According to DFT (r2SCAN), hexagonal Be3Mn (P63/mmc, hexagonal) has a density of 3.78 g/cm³, an energy above competing phases of 82 meV/atom, a cohesive energy of 3.76 eV/atom and a states at Fermi level of 0.29 per eV per atom.
According to DFT (r2SCAN), rhombohedral AlScO3 (R3m, rhombohedral) has an electronic permittivity of 3.76, a lowest optical vibration at Γ of 212 cm⁻¹ and a highest vibration at Γ, with the longitudinal shift of 797 cm⁻¹.
At the DFT (r2SCAN) level, triclinic Pt4PaTh2 (P1, triclinic) shows a volume of 22.1 Å³ per atom.
According to DD-r2SCANH with spin-orbit coupling, GaGeSiAs (R3m) has an excess of the least direct gap over the band gap by DD-r2SCANH of 0.00 eV.